DFT results

a 4-atom Au cluster on bare MgO(100), unreacted with the surface by rev-vdW-DF2 (remark: the same calculation in r2SCAN+rVV10 missed its lab check; the flat form isn't level) -> energy of the heaped or upright form less the flat-lying form -0.58 eV
HfZrO4 in Cmmm, orthorhombic, Ga_Hf defect by r2SCAN (remark: this charge state isn't settled) -> local moment on the Ga atom (charge +2, in its PAW sphere) -0.01 μB, local moment on the Ga atom (charge -2, in its PAW sphere) 0.16 μB
reaction GeCl(NH2)2(g) + e⁻ → GeCl(NH2)⁺(g) + NH2(g) + 2e⁻ by B2GP-PLYP-D3(BJ)//ωB97X-D3(BJ) (remark: not checked against measurements) -> thermochemical threshold energy at 0 K 10.89 eV
W(001)/o-Hf0.5Zr0.5O2/W(001) capacitor with an excess of 6.0 O/nm², O atom (bonded to 1 W at 2.02 Å and 2 Hf at 2.11 to 2.32 Å; 1.7 Å into the orthorhombic Hf0.5Zr0.5O2 from the electrode's outer plane that the polarization points away from) in a stack by LAK ΔSCF on r²SCAN geometries (remark: atoms' shifts narrowly missed their lab check; one small model of the interface; the stack has a lower, rebuilt form; the shift's zero is unsure by a few tenths of an eV) -> core-level O 1s binding-energy shift (relative to the mean line 3 to 5.5 Å from the metal in the orthorhombic Hf0.5Zr0.5O2) -0.68 eV